Computed values

With r2SCAN, we obtain for Mg5InGa6Al3Te20 [C2] a density of 4.71 g/cm³, a decomposition energy (negative if stable) of 1 meV/atom and an E_coh per atom of 3.04 eV per atom.

Calculations on NaCd3O4 [Cmmm] with r2SCAN yield a bulk modulus B of 118 GPa.

With r2SCAN, we obtain for BaCaTiO4 [P21/c] a volume per atom of 16.1 Å3/atom.

Calculations on Ba2GaTaO6(110) [Fm-3m] with r2SCAN yield a surface energy per unit area of 1.21 J/m².

With r2SCAN+rVV10, we obtain for ordered Cs0.125K0.875Si [Pa-3] (treated as non-magnetic) a calculated E_gap of 1.97 eV.

With TASK, we obtain for Sr2GaTaO6 [I4/m] a calculated Eg,dir^TASK − Eg,fund^TASK of 0.00 eV.

With r2SCAN, we obtain for Ta4Nb3WSi16 [P222] a net spin moment of 0.00 Bohr magnetons per atom.

Calculations on Na2AlF5 [Cmcm] with HSE06 yield a calculated E_gap of 8.75 eV.

With r2SCAN, we obtain for cation-ordered orthorhombic ZnTiN2 a density of 4.90 g/cm³, a decomposition energy (negative if stable) of -57 meV/atom and an E_coh per atom of 5.00 eV per atom.

Calculations on KPaAs2 [R-3m] with r2SCAN+rVV10 yield a volume per atom of 29.4 Å3/atom.

Calculations on FePd5Pt4Cu2 [P4/mmm] with r2SCAN yield a density of 14.41 g/cm³, a decomposition energy (negative if stable) of 14 meV/atom, an E_coh per atom of 4.79 eV per atom and a density of states at the Fermi level of 0.93 per eV per atom.

Calculations on InGa2Al3As6 [C222] with r2SCAN yield a volume per atom of 23.7 Å3/atom.

With RPBE, we obtain for the (-112) surface of Pt13B2 [P-1] a RPBE adsorption energy of C of 2.94 eV, a ΔE_CH3* (RPBE) of -0.72 eV and a C adsorption energy minus CH3 adsorption energy (RPBE) of 3.66 eV.

Calculations on SiOS [C2] with HSE06 yield a calculated E_gap of 5.14 eV.

With r2SCAN, we obtain for KC2As [Cmcm] a net spin moment of 0.00 Bohr magnetons per atom.

With r2SCAN+U, we obtain for fresnoite-type Rb2V3O8 a G-modulus of 21 GPa and an elastic modulus of 55 GPa.

With HSE06, we obtain for BaFeO3 [I4/mmm] a calculated E_gap of 0.00 eV.

Calculations on ScIn2(BO3)3 [P-3c1] with HSE06 yield an E_f of -2.48 eV per atom.

Calculations on CaTh(AsO4)(PO4) [I-4m2] with r2SCAN yield a density of 5.20 g/cm³, a decomposition energy (negative if stable) of -14 meV/atom and an E_coh per atom of 5.97 eV per atom.

Calculations on HgZnSn2P4 [I-42m] with HSE06 yield a calculated minimum direct energy gap of 0.78 eV, a calculated electronic band gap Eg with SOC included of 0.74 eV, a density of 5.44 g/cm³ and a decomposition energy (negative if stable) of 15 meV/atom.

With PET-MAD corrected by r2SCAN+U, by classical dynamics, we obtain for Ba2In2O5 [Pnma] (remark: from a line fitted to a curved Arrhenius plot) an activation energy of oxygen self-diffusion with 2% vacancies on the oxygen sublattice from molecular dynamics with a DFT-corrected interatomic potential of 0.63 eV.

Calculations on Be on Al's site in MgAl2Te2S2 [R-3m] with r2SCAN+rVV10, against HSE06's band edges yield an acceptor ionization energy ΔEA from the valence band edge of 0.72 eV, a trap depth of the deepest defect level, relative to the nearest band edge of 0.72 eV, an E_peak of the acceptor emission of 2.01 eV and a classical carrier capture barrier ΔEb of 3.08 eV.

With r2SCAN, we obtain for Ga8SbAs7 [F-43m] a density of 5.33 g/cm³, a decomposition energy (negative if stable) of 18 meV/atom and an E_coh per atom of 3.23 eV per atom.

With r2SCAN, we obtain for KTlBa5Nb8O26 [C2/m] an E_f of -2.97 eV per atom.

Calculations on Mg3SbN [Pm-3m] (face: (1 1 0), atoms: as cut) with a search for surface states (r2SCAN+rVV10) yield a calculated combined extension of occupied and unoccupied surface states into the gap of 1.22 eV.

With r2SCAN, we obtain for Sc2B3C(101) [Fmmm] a surface energy per unit area of 2.34 J/m².

Calculations on Ac3AgS2 [P4/nmm] with r2SCAN+rVV10 yield a volume per atom of 30.5 Å3/atom.

With r2SCAN+DMFT at 600 K with a fixed double counting, we obtain for tetragonal Fe2B [I4/mcm] (double counting: fixed, kelvin: 600) a share of the density of states projected onto magnetic ions at the poorer gap edge in dynamical mean-field theory (0 if there is no gap or a wide band sets it) of 0.00 %.

Calculations on Ga3VO7 [R3m] with r2SCAN yield a density of 4.73 g/cm³, a decomposition energy (negative if stable) of 22 meV/atom and an E_coh per atom of 5.21 eV per atom.

Calculations on Mn5Fe2 [C2/m] with r2SCAN yield a volume per atom of 13.3 Å3/atom.

With r2SCAN, we obtain for ordered Hf1.5Zr2.5N(100) [Ibam] a surface energy per unit area of 1.65 J/m².

With r2SCAN, we obtain for ScVC2 [P6_3/mmc] a density of 4.70 g/cm³, an E_coh per atom of 6.63 eV per atom and a density of states at the Fermi level of 0.324 per eV per atom.